TaTe4 (P4/mcc), (1 1 0)-oriented surface, 14.1 Å film | GGA-PBE | WF: 3.93 eV
HfTiSe2Te2 (P2/m), 2D slab, 2 layers | PBE+D3(BJ) | WF: 4.96 eV
W2MoSi6 (C222), (0 0 1)-oriented surface, 6.6 Å film | GGA-PBE | WF: 4.37 eV
NiCu (C2/m), (0 0 1)-oriented surface, 4.2 Å film | DFT-LDA | WF: 5.02 eV
WTe2, neutral tungsten on the tellurium site in a sheet, 36-atom cell | GGA-PBE | WF: 3.90 eV
TiNiSi2, film, in (100) orientation,, about 8 Å thick (on the ordered crystal's own axes) | RPBE | WF: 4.20 eV
TaCo2Al (P4/mmm), (110) surface, 7.9 Å film | GGA-PBEsol | WF: 4.57 eV
ordered TiSi0.5Ge0.5 (C2/m), (0 1 0)-oriented surface, 7.3 Å film | r²SCAN | WF: 4.16 eV
HfTiTaN3 (P3m1), (11-20)-oriented surface, 4.6 Å film | DFT-LDA | WF: 3.99 eV
RuCS (Pmn2_1), (1 0 0)-oriented surface, 4.3 Å film | GGA-PBE | WF: 4.59 eV
Mg2Zn, film, in (001) orientation,, about 14 Å thick | DFT-LDA | WF: 3.56 eV
Ni3In2Bi2 (C2/m), (1 1 0)-oriented surface, 11.9 Å film | r²SCAN | WF: 4.26 eV